Simulation summary

Formula; Case; Functional; Remark; Result
polar orthorhombic (Pca21) Hf0.5Zr0.5O2 with Sc on 6.25% of the cation sites and P on 6.25% of the cation sites; stress-free, one quasi-random Hf14Zr14Sc2P2O64 cell; r2SCAN+rVV10; -; "effective coordination number of P 4.2; mean bond length of P 1.609 Å; effective coordination number of O 3.0; mean bond length of O 2.056 Å"
TiO2 in the anatase structure with 1 Ti vacancy accompanying 4 Ti-site P per 16 formula units; lowest arrangement found, stress-free, space group P1; r2SCAN+rVV10; not checked against measurements; "effective coordination number of P 3.9; largest displacement of P from its ideal site 1.11 Å; largest displacement of O from its ideal site 1.25 Å"
yttrium and phosphorus co-doped tetragonal-phase Hf0.5Zr0.5O2 (P42/nmc), at 6.25% and 6.25% of cation sites, respectively; stress-free, one quasi-random Hf14Zr14Y2P2O64 cell; r2SCAN+rVV10; the tetragonal cell is distorted, and is tetragonal only on average; "effective coordination number of P 4.0; mean bond length of P 1.562 Å; effective coordination number of O 3.0; mean bond length of O 2.062 Å"